Calculated properties

ilmenite-type ZnTiO3 (R-3), interstitial Co by r2SCAN, against HSE06's band edges -> donor ionisation energy (EC − ED) 0.69 eV, deepest defect level measured from the nearest band edge 2.29 eV